Calculated properties

At the rMS-RPBEl level, Pt4Si3Ge5 [P-43m] (remark: doubtful) shows a mixing energy relative to PtSi2 and PtGe2 in the Fm-3m structure of 28.12 meV/atom.